crystal; space group; method; calculated widest DOS gap near the Fermi level E_F [eV]; calculated gap between the highest occupied and lowest unoccupied levels [eV]
RbCaH6N3; C2/c; PBEsol; 2.015; 2.015